Calculated properties

## Ru3Ir2Co5 (P3m1)
PET-OMat-S (machine-learned potential) results
lowest Γ-point phonon frequency excluding acoustic modes (imaginary reported as negative): 40.15 cm^-1

## Ir3CuAl3 (R3m)
SevenNet-0 (machine-learned potential) results
lowest Γ-point phonon frequency excluding acoustic modes (imaginary reported as negative): 38.50 cm^-1

## SnH3BrClF (Pnma)
rVV10 results
lowest Γ-point phonon frequency excluding acoustic modes (imaginary reported as negative): 14.98 cm^-1

## TiNiSi4 (F222)
HSE06 hybrid DFT results
lowest Γ-point phonon frequency excluding acoustic modes (imaginary reported as negative): -44.10 cm^-1

## C2H5N7O4 (P2_1/c), P = 1.5 GPa
rVV10 results
lowest Γ-point phonon frequency excluding acoustic modes (imaginary reported as negative): 47.64 cm^-1

## Pt2Cu3Al2 (R3m)
PET-OMAD-S (machine-learned potential) results
lowest Γ-point phonon frequency excluding acoustic modes (imaginary reported as negative): 41.35 cm^-1

## AuScTe2 (I-42d)
SevenNet-l3i5 (machine-learned potential) results
lowest Γ-point phonon frequency excluding acoustic modes (imaginary reported as negative): 18.10 cm^-1

## Li2TaBiO6 (R3)
DFT (PBEsol) results
lowest Γ-point phonon frequency excluding acoustic modes (imaginary reported as negative): 155.9 cm^-1
direction-averaged optical dielectric constant: 6.162
strong-absorption edge at α = 10 × 10⁴ cm⁻¹: 2.216 eV
reflectivity R(λ = 589 nm): 28.19 %
n at 589 nm: 3.239
k at 589 nm: 0.269

## ZrPt5Cu2 (I4/mmm)
DFT (PBEsol) results
lowest Γ-point phonon frequency excluding acoustic modes (imaginary reported as negative): 91.45 cm^-1

## LiSe8 (Cm)
MACE-MPA-0 (machine-learned potential) results
remark: doubtful: it relaxed to a cell whose proportions differ from the given one's by over 8%
lowest Γ-point phonon frequency excluding acoustic modes (imaginary reported as negative): -86.10 cm^-1

## Y6Te2S (C2/m)
PET-MAD-S 1.6 (machine-learned potential) results
lowest Γ-point phonon frequency excluding acoustic modes (imaginary reported as negative): 35.56 cm^-1

## Au3Sn (Fm-3m)
BEEF-vdW results
lowest Γ-point phonon frequency excluding acoustic modes (imaginary reported as negative): 68.60 cm^-1

## Na3LuCl6 (R3)
PET-OMat-S (machine-learned potential) results
lowest Γ-point phonon frequency excluding acoustic modes (imaginary reported as negative): 70.49 cm^-1

## C16H6F4N2O2 (P21/c), at 2 GPa
r2SCAN+D3(BJ) results
lowest Γ-point phonon frequency excluding acoustic modes (imaginary reported as negative): 52.77 cm^-1

## CdBe2HgSe4 (I-42m)
PET-OMat-S (machine-learned potential) results
lowest Γ-point phonon frequency excluding acoustic modes (imaginary reported as negative): 51.59 cm^-1

## WRu5Al4 (P4/mmm)
PET-OMat-S (machine-learned potential) results
lowest Γ-point phonon frequency excluding acoustic modes (imaginary reported as negative): 69.26 cm^-1

## MnMo7 (P4/mmm)
PET-OMat-S (machine-learned potential) results
lowest Γ-point phonon frequency excluding acoustic modes (imaginary reported as negative): 103.8 cm^-1

## TiNb2MoO6 (R3)
MACE-MPA-0 (machine-learned potential) results
remark: doubtful: it relaxed to a cell whose proportions differ from the given one's by over 8%
lowest Γ-point phonon frequency excluding acoustic modes (imaginary reported as negative): 75.19 cm^-1

## Lu4FeMg3 (P4/mmm)
DFT (PBEsol) results
lowest Γ-point phonon frequency excluding acoustic modes (imaginary reported as negative): 42.00 cm^-1

## In6Al2O (Fm-3m)
vdW-DF2 results
lowest Γ-point phonon frequency excluding acoustic modes (imaginary reported as negative): -36.27 cm^-1

## Y3LuC3 (Cc)
SevenNet-l3i5 (machine-learned potential) results
lowest Γ-point phonon frequency excluding acoustic modes (imaginary reported as negative): 83.82 cm^-1

## TaF3Cl (Pm-3m)
PET-OMat-S (machine-learned potential) results
lowest Γ-point phonon frequency excluding acoustic modes (imaginary reported as negative): -118.2 cm^-1

## BaCaTi2O6 (Pmm2)
DFT (PBEsol) results
lowest Γ-point phonon frequency excluding acoustic modes (imaginary reported as negative): -65.25 cm^-1

## CsNa2Bi (Fm-3m)
DFT (PBEsol) results
lowest Γ-point phonon frequency excluding acoustic modes (imaginary reported as negative): 51.54 cm^-1